Simulation summary

## 1T-manganese diselenide (P-3m1, no. 164), +1.5% isotropic strain within the (0001) plane
r²SCAN+rVV10 results
density of states within about 0.2 eV of the Fermi level: 0.268 states/eV per atom
mean Fermi velocity: 4.733 10⁵ m/s
spin polarisation near the Fermi level: 77.83 %
largest spin moment on one atom: 3.492 μB
energy relative to the unstrained cell: 3.035 meV/atom
mean in-plane stress, positive in tension: 1.515 GPa
experiment: unstrained MnSe2 (pyrite, Pa-3): ordered moment = 5 μB (for Mn)